Mo at the Σ5 (310)[001] symmetric tilt grain boundary in fcc Cu, substituting for Cu, 1.24 solute atoms per nm² / LDA + Landauer transport (remark: the same calculation in r2SCAN missed its lab check on pure metals' clean boundaries; what a magnetic solute adds depends strongly on the functional; the functionals differ on the solute's moment; may not be converged; its magnetic state is unsure) / specific resistance of one spin channel alone (spin up): 0.829 fΩ m² / specific resistance of one spin channel alone (spin down): 0.829 fΩ m²